First-principles data

Sn3TiSSe7 (Pm, no. 6), Te on the Se site (site 3 of 7), 1 of 14 replaced by r2SCAN+D3(BJ)-ATM -> calculated E_gap (HOMO-LUMO) 0.000 eV
Au3Ba6AsP2 (Immm, no. 71) by PET-OMat-S+D3(BJ) (machine-learned potential) -> bulk modulus B 39 GPa
Ga4As3Bi (C2, no. 5), S on the As site (site 1 of 2), 1 of 18 replaced by DFT-PBEsol -> calculated E_gap (HOMO-LUMO) 0.000 eV
In5NP3Sb (Cm, no. 8) by DFT-HSE06 -> density of states within about 0.4 eV of the Fermi energy 0.059 states/eV per atom